compound	theory	remark	static dielectric constant
melt-quenched amorphous B$_{0.5}$Zn$_{0.22}$Si$_{0.2}$Al$_{0.08}$O$_{1.49}$	r2SCAN	a learned potential made the glass	5.41
melt-quenched amorphous Si$_{0.5}$K$_{0.3}$Al$_{0.1}$B$_{0.1}$O$_{1.45}$	r2SCAN	a learned potential made the glass	5.46
melt-quenched amorphous Te$_{0.42}$Ge$_{0.29}$As$_{0.21}$Se$_{0.08}$	r2SCAN	a learned potential made the glass	19.8
amorphous Si35Y34Al31 oxynitride with 20% N	r2SCAN	a learned potential made the glass	10.9